Calculations on the (110) face of cubic Laves phase Rh₂Sr (outermost layer SrRh, subsurface Rh and, on the other side, outermost layer Rh, subsurface SrRh) with r2SCAN yield an average surface formation energy of 1.50 J/m^2 and an average isotropic surface stress (positive = tensile) of 0.9 N/m.
Calculations on Ca-site Li in monoclinic Al₂CaSiO₆ (Cc, No. 9) (optimal growth conditions for forming the defect) with r²SCAN with HSE06 band edges (remark: further charges may be stable) yield a formation energy with the Fermi level at midgap of 0.13 eV.